Calculated properties

A nickel substitutional on iron in RuFeIr$_6$ in P4/mmm (substituted fraction x = 1/4) was studied in GGA-PBEsol, where its density of states within about 0.4 eV of the Fermi level equals 0.993 states/eV per atom and its largest spin moment on one atom equals 2.332 μB.

Within r²SCAN, a tantalum substitutional on barium in trigonal barium disilicide (5.56% Ta doping) is found to have a density of states within about 0.4 eV of the Fermi level of 0.360 states/eV per atom.

Within r²SCAN, a platinum substitutional on copper in TiCu$_2$Al in P6$_3$/mmc (substituted fraction x = 1/16) is found to have a density of states within about 0.4 eV of the Fermi level of 0.438 states/eV per atom.

Within HSE06, Cu2HgGeS2Te2 in Fmm2 (remark: doubtful: the average over energy may be far from the value at the Fermi level itself, and can even change the other way) is found to have a density of states within about 0.4 eV of the Fermi level of 0.026 states/eV per atom.

A bismuth substitutional on silicon in CrB-type zirconium monosilicide (substituted fraction x = 1/12) was studied in HISS, where its density of states within about 0.4 eV of the Fermi level equals 0.313 states/eV per atom.

LaZrPd6 in P4/mmm was studied in r2SCAN+SOC, where its density of states within about 0.4 eV of the Fermi level equals 0.186 states/eV per atom.

W substituting for Ti in TiAg4 in C2/m (1 in 6) was studied in r²SCAN, where its density of states within about 0.4 eV of the Fermi level equals 0.763 states/eV per atom.

A nitrogen substitutional on selenium in Sc$_2$CuSe in P2$_1$/m (substituted fraction x = 1/8) was studied in GGA-PBEsol (remark: doubtful: it relaxed to a cell whose proportions differ from the given one's by over 8%), where its density of states within about 0.4 eV of the Fermi level equals 0.679 states/eV per atom.

An arsenic substitutional on tellurium (3-fold site) in Rb$_2$Cu$_2$HfTe$_4$ in C2/m (8.33% As doping) was studied in GGA-PBEsol, where its density of states within about 0.4 eV of the Fermi level equals 0.181 states/eV per atom.

Within rev-vdW-DF2, a palladium substitutional on iridium in D019 WIr$_3$ (substituted fraction x = 1/18) is found to have a density of states within about 0.4 eV of the Fermi level of 0.609 states/eV per atom.

A tin substitutional on aluminum (site 1 of 3) in Cu$_4$ZnAl$_3$ in Pmma (substituted fraction x = 1/12) was studied in GGA-PBEsol, where its density of states within about 0.4 eV of the Fermi level equals 0.224 states/eV per atom.

Within HSE06, a neutral titanium vacancy (11-fold site) in Ti$_6$ZnTe$_2$ in P$\bar{6}$2m (27-site supercell) is found to have a density of states within about 0.4 eV of the Fermi level of 0.419 states/eV per atom.

PtNi$_3$Si$_4$ in P2$_1$/m was studied in vdW-DF-cx, where its density of states within about 0.4 eV of the Fermi level equals 0.294 states/eV per atom.

Within GGA-PBEsol, a neutral palladium vacancy (12-fold site) in Pd$_4$Sn in Fdd2 (30-site supercell) is found to have a density of states within about 0.4 eV of the Fermi level of 0.615 states/eV per atom.

Within r²SCAN, an arsenic substitutional on iridium in A15 V$_3$Ir (substituted fraction x = 1/8) is found to have a density of states within about 0.4 eV of the Fermi level of 0.762 states/eV per atom.

Within GAM, CaGe2 in P-3m1 is found to have a density of states within about 0.4 eV of the Fermi level of 0.244 states/eV per atom.

Neutral hydrogen in an interstitial position in SrCuTeO$_6$ in P312 (27-site supercell) was studied in GGA-PBEsol (remark: doubtful: the cell isn't fully relaxed), where its density of states within about 0.4 eV of the Fermi level equals 0.308 states/eV per atom, its spin polarisation near the Fermi level equals 29.50 %, its net spin moment of the cell equals 1.998 μB and its largest spin moment on one atom equals 0.552 μB.

Within optPBE-vdW, neutral interstitial palladium in LaPdCd in P31m (27-site supercell) is found to have a density of states within about 0.4 eV of the Fermi level of 0.674 states/eV per atom.

Within r²SCAN, Sc5GeS5 in C2/m is found to have a density of states within about 0.4 eV of the Fermi level of 0.219 states/eV per atom.

A neutral gallium vacancy (site 2 of 3) in Ga$_3$BN$_2$P$_2$ in P3m1 (32-site supercell) was studied in r²SCAN, where its density of states within about 0.4 eV of the Fermi level equals 0.138 states/eV per atom.

Within MS-B86bl, a neutral tungsten vacancy (14-fold site) in Ta$_2$VW$_3$ in P4/mmm (24-site supercell) is found to have a density of states within about 0.4 eV of the Fermi level of 0.870 states/eV per atom.

A gold substitutional on nickel in ZrNi$_2$Si$_2$ in I4/mmm (substituted fraction x = 1/10) was studied in r²SCAN, where its density of states within about 0.4 eV of the Fermi level equals 0.536 states/eV per atom.

Within rev-vdW-DF2, TaMo$_2$SnS$_8$ in P$\bar{6}$m2 is found to have a density of states within about 0.4 eV of the Fermi level of 0.243 states/eV per atom.

Within HSE06, an aluminum substitutional on chromium (site 2 of 2) in Cu$_2$Cr$_3$TaS$_8$ in P2/m (substituted fraction x = 1/6) (remark: not the ground state) is found to have a density of states within about 0.4 eV of the Fermi level of 0.017 states/eV per atom, a net spin moment of the cell of 15 μB and a largest spin moment on one atom of 2.891 μB.

Within WC, Fe$_4$Pt$_4$Ni$_5$ in P$\bar{1}$ is found to have a density of states within about 0.4 eV of the Fermi level of 0.857 states/eV per atom, a spin polarisation near the Fermi level of -51.00 % and a largest spin moment on one atom of 2.994 μB.

Within GGA-PBEsol, BaIrPtO$_6$ in P312 is found to have a density of states within about 0.4 eV of the Fermi level of 0.504 states/eV per atom, a spin polarisation near the Fermi level of -1.78 % and a largest spin moment on one atom of 0.775 μB.

Within r2SCAN+rVV10, Ca$_2$RuNiGe$_2$ in P$\bar{4}$m2 is found to have a density of states within about 0.4 eV of the Fermi level of 0.574 states/eV per atom.

A scandium substitutional on iridium in B2 IrAl in Pm$\bar{3}$m (substituted fraction x = 1/16) was studied in r²SCAN, where its density of states within about 0.4 eV of the Fermi level equals 0.383 states/eV per atom.

Within HLE17, neutral hydrogen in an interstitial position in TiAu in P4/mmm (32-site supercell) is found to have a density of states within about 0.4 eV of the Fermi level of 1.330 states/eV per atom.

Y6ZnSe5 in C2/m was studied in LDA (VWN), where its density of states within about 0.4 eV of the Fermi level equals 0.405 states/eV per atom.

A neutral selenium vacancy (site 2 of 2) in TiPt$_2$S$_2$Se$_4$ in P$\bar{3}$m1 (36-site supercell) was studied in HSE06+D3(BJ), where its density of states within about 0.4 eV of the Fermi level equals 0.230 states/eV per atom.

P substituting for N in Sr3MnN3 in P63/m (1 in 12) was studied in GGA-PBEsol, where its density of states within about 0.4 eV of the Fermi level equals 0.479 states/eV per atom, its spin polarisation near the Fermi level equals 46.24 %, its net spin moment of the cell equals 4.6 μB and its largest spin moment on one atom equals 0.975 μB.